Computed values

formula	system	theory	remark	result
gas-phase reaction Al(CH<sub>3</sub>CH(CH<sub>3</sub>)O)(CH<sub>3</sub>)<sub>2</sub> + H → Al(CH<sub>3</sub>CH(CH<sub>2</sub>)O)(CH<sub>3</sub>)<sub>2</sub> + H<sub>2</sub>, an abstraction	-	ωB97M-V//ωB97X-D3(BJ)	-	ΔH<sub>rxn</sub> at 298 K -2.4 kJ/mol; reaction Gibbs energy Δ<sub>r</sub>G at 100 °C and 1 bar -8.7 kJ/mol; reaction Gibbs energy Δ<sub>r</sub>G at 200 °C and 1 bar -10.9 kJ/mol; reaction Gibbs energy Δ<sub>r</sub>G at 300 °C and 1 bar -13.2 kJ/mol; reaction Gibbs energy Δ<sub>r</sub>G at 400 °C and 1 bar -15.7 kJ/mol
exchange reaction TiH<sub>3</sub>Cl(g) + BH<sub>3</sub>(g) → TiH<sub>4</sub>(g) + BH<sub>2</sub>Cl(g)	-	CCSD(T)//ωB97X-D3(BJ)	not checked against measurements	ΔH<sub>rxn</sub> at 298 K 124.9 kJ/mol
gas-phase reaction CuI + CH<sub>3</sub>CH(CH<sub>3</sub>)OH → Cu(CH<sub>3</sub>CH(CH<sub>3</sub>)O) + HI	-	PW6B95-D3(BJ)//ωB97X-D3(BJ)	the same calculation in ωB97M-V missed its lab check on transition metals' reaction enthalpies	ΔH<sub>rxn</sub> at 298 K 164.2 kJ/mol
gas-phase reaction Si(CH3)3(NHSi(CH3)3) + Si(NH2)(OSiH3)3 → Si(CH3)3(NH2) + Si(CH3)3(NHSi(OSiH3)3)	second reactant: a molecular model of an amino group on oxide; surface modeled: silicon oxynitride	ωB97M-V//ωB97X-D3(BJ)	not checked against measurements	ΔH<sub>rxn</sub> at 298 K -6.0 kJ/mol; reaction Gibbs energy Δ<sub>r</sub>G at 100 °C and 1 bar -2.6 kJ/mol; reaction Gibbs energy Δ<sub>r</sub>G at 200 °C and 1 bar -1.5 kJ/mol; reaction Gibbs energy Δ<sub>r</sub>G at 300 °C and 1 bar -0.4 kJ/mol; reaction Gibbs energy Δ<sub>r</sub>G at 400 °C and 1 bar 0.7 kJ/mol
the gas-phase protolysis WH2F4 + H2 → WH3F3 + HF	-	CCSD(T)//ωB97X-D3(BJ)	the same calculation in ωB97M-V missed its lab check on transition metals' reaction enthalpies	ΔH<sub>rxn</sub> at 298 K 63.4 kJ/mol
gas-phase oxidative-addition pathway from IrH(PF<sub>3</sub>)<sub>3</sub> + HCl to IrH<sub>2</sub>Cl(PF<sub>3</sub>)<sub>3</sub>	-	r2SCAN-D4//ωB97X-D3(BJ)	the same calculation in ωB97M-V missed its lab check on transition metals' reaction enthalpies	ΔH<sub>rxn</sub> at 298 K -119.9 kJ/mol
gas-phase formation of Ti(SiCl<sub>3</sub>)(CH<sub>3</sub>)Cl<sub>2</sub> and SiCl<sub>4</sub> from Ti(CH<sub>3</sub>)Cl<sub>3</sub> and Si<sub>2</sub>Cl<sub>6</sub> by silylation	-	CCSD(T)//ωB97X-D3(BJ)	not checked against measurements	ΔH<sub>rxn</sub> at 298 K 89.4 kJ/mol
gas-phase reaction between OsO<sub>4</sub> and HF yielding the addition product OsO<sub>3</sub>(OH)F	-	CCSD(T)//ωB97X-D3(BJ)	not checked against measurements	ΔH<sub>rxn</sub> at 298 K 63.2 kJ/mol